Within r2SCAN with HSE06 band edges, V on Hf's site in LaCuHf2N4 (space group Cmcm) is found to have a transition level ε(0/+) measured from the VBM of 0.62 eV and a transition level ε(0/+) measured down from the CBM of 0.38 eV.